molybdenum hemicarbide (space group Pbcn), Fᵢ diffusion, at the highest saddle for diffusion along [001], F next to 5 Mo and 2 C | r²SCAN | d_min(F-Mo) 2.08 Å | d_min(F-C) 2.44 Å | d(F–nearest ideal Mo site) 1.70 Å | site-to-site distance d for the F jump 1.72 Å